Calculations on Dy1 Zn5 (P6/mmm, hexagonal) with DFT-r2SCAN yield a superconducting gap without 4f moments of 0.050 meV, a London penetration depth without 4f moments of 44 nm, a coherence length without 4f moments of 2300 nm, a Sommerfeld coefficient with phonon enhancement of 5.8 mJ/(K² mol of formula units), a states of both spins at Fermi level of 0.29 per eV per atom and a plasma energy of 5.3 eV.
Calculations on Fe1 Mo1 Si1 (F-43m, cubic) with DFT-r2SCAN yield a rms displacement along one axis at 298 K (Mo) of 0.050 Å, a rms displacement along one axis at 298 K (Fe) of 0.051 Å and a rms displacement along one axis at 298 K (Si) of 0.060 Å.
With r2SCAN+rVV10, we obtain for Cs2 Se3 (Cmc2_1, orthorhombic) (absolute temperature 300 K) a lattice thermal conductivity of 0.55 W/(m K), an isotopically pure lattice thermal conductivity of 0.55 W/(m K), a lattice thermal conductivity in 100 nm grains of 0.46 W/(m K), a lattice thermal diffusivity of 0.50 mm²/s, an isochoric heat capacity of 1.09 MJ/(m³ K) and a heat capacity weighted anharmonic linewidth percent of frequency of 4.9.
Calculations on Ba1 Mn1 S5 Y2 (I4/mcm, tetragonal) with DFT-r2SCAN yield a rms displacement at 298 K (Ba, c) of 0.116 Å, a rms displacement at 298 K (Ba, perpendicular to c) of 0.101 Å, a rms displacement at 298 K (Y, c) of 0.094 Å, a rms displacement at 298 K (Y, perpendicular to c) of 0.093 Å, a rms displacement at 298 K (Mn, c) of 0.078 Å and a rms displacement at 298 K (Mn, perpendicular to c) of 0.103 Å.
With DFT-r2SCAN, we obtain for Gd3 In1 O6 (Cmc2_1, orthorhombic) (absolute temperature 600 K) a median free path (heat carriers) of 20 nm, a median speed (heat carriers) of 2.4 km/s and a median lifetime (heat carriers) of 6.8 ps.
Calculations on H5 K3 Pt1 (P4/mbm, tetragonal) with DFT-r2SCAN yield a rms displacement along one axis at 0 K (K) of 0.069 Å, a rms displacement along one axis at 0 K (Pt) of 0.041 Å and a rms displacement along one axis at 0 K (H) of 0.165 Å.
Calculations on electrons in the conduction band of Cd1 Cl5 Cs3 (I4/mcm, tetragonal) with HSE06 + SOC yield a Seebeck coefficient at 900 K (doping 1e+18 per cm³) of -553 μV/K, a Seebeck coefficient at 900 K (doping 1e+19 per cm³) of -356 μV/K, a Seebeck coefficient at 900 K (doping 1e+20 per cm³) of -172 μV/K and a Seebeck coefficient at 900 K (doping 1e+21 per cm³) of -29 μV/K.
With HSE06 + SOC, we obtain for electrons in the conduction band of C2 F6 Na2 O4 Sb2 (C2/c, monoclinic) (remark: The electrons are so heavy that they may hop rather than move in bands, which the calculation assumes) a highest power factor over relaxation time (300 K) of 5.3 ×10¹⁰ W/(m K² s), a highest power factor over relaxation time (600 K) of 6.0 ×10¹⁰ W/(m K² s) and a highest power factor over relaxation time (900 K) of 5.2 ×10¹⁰ W/(m K² s).